Simulation summary

crystal	symmetry	system	theory	ionization potential [eV]
LuAlO3 perovskite	-	(001) surface, 5.1 Å thick film	r2SCAN-L	5.7
Be2ZnSe3	Cc	(010) surface, 5.6 Å thick film	DFT (PBEsol)	5.9